First-principles data

Na3ClI2 [P-3m1], +1.5% biaxial strain in the (0001) plane by GGA-PBE -> ε(0) 8.8
MgSnN₂ (magnesium tin nitride) [No. 156], at 8 GPa by GGA-PBEsol -> min. optical phonon freq. at Γ (imag. as negative) 119.8 1/cm
NbW₃S₈ [No. 25], +2.4% uniaxial strain along [001] by PBE+D3(BJ) -> average volume per atom 17.9 A^3/atom
ordered Ga₀.₅ScAl₀.₅BN₃ [No. 8] by GGA-PBE -> average volume per atom 10.5 A^3/atom
InGaAl4N6 [P3m1], +0.75% biaxial strain in the (0001) plane by PET-OMat-S (machine-learned potential) -> average volume per atom 11.8 A^3/atom
PbS [Fm-3m], on the lattice of PbSe by GW (G0W0 from PBE) -> calculated direct band gap 0.960 eV; vs measured: unstrained PbS (rocksalt, Fm-3m): smallest direct gap = 0.41 eV (300 K)
TiPb2O6 [C222] by r²SCAN -> average volume per atom 23.7 A^3/atom
ordered Zr₀.₅Ti₀.₅SSe, two-dimensional crystal, +2% uniaxial strain in its plane, at right angles to a shortest lattice vector by GGA-PBEsol -> calculated band gap 0.00 eV
WMoTe4 [P3m1] by rev-vdW-DF2 -> crystal density 8.608 g/cm3, mean distance to the closest neighbouring atom 2.734 Å, lattice constant a 3.535 Å, c-axis length 56.33 Å
ScTaO₄ (scandium tantalate) [No. 65] by MACE-MPA-0 (machine-learned potential) -> min. optical phonon freq. at Γ (imag. as negative) 16.12 1/cm
Cu₂InScO₄ [No. 149] by GGA-PBEsol -> hole effective mass mh* harmonically averaged over directions 3.549 m_e, energy relative to the P3̄m1 ordering 18.52 meV/atom
ordered In₀.₂₅Al₀.₇₅N [No. 6] by SCAN -> calculated direct band gap 2.559 eV
GeSiO4 [Cc], -1% biaxial strain in the (100) plane by GGA-PBEsol -> me* 0.53 m_e
CSiO₄ [No. 4] by revPBE -> me* 0.59 m_e
ordered W₀.₅Mo₀.₅ [No. 65], +2.4% biaxial strain in the (100) plane, other dimensions held by LDA -> D(E) averaged from about 0.2 eV below to about 0.2 eV above EF 0.568 states/eV per atom, average Fermi velocity 7.522 10⁵ m/s, energy relative to the unstrained structure 35.96 meV/atom, ⟨σ∥⟩ (tension positive) 15.85 GPa
Na3ScI6 [Fm-3m], at 3 GPa by GGA-PBE -> average volume per atom 36.6 A^3/atom